Computed values

DFT (r2SCAN) predicts that Li2Rh3As (space group R-3m) has a density of 7.22 g/cm³, an energy above competing phases of 160 meV/atom, a cohesive energy of 4.03 eV/atom and a states at Fermi level of 0.60 per eV per atom.
r²SCAN+U predicts that MnSnSiO6 (space group P312) has a density of 5.74 g/cm³ and an energy above competing phases of 49 meV/atom.
DFT (r2SCAN) gives CuBe2BS4 (space group Pmn2_1) a density of 3.21 g/cm³, an energy above competing phases of 5 meV/atom and a cohesive energy of 4.52 eV/atom.
DFT-PBEsol predicts that HoScZn (space group Pnma) has a density of 6.89 g/cm³ and a states at Fermi level of 0.56 per eV per atom.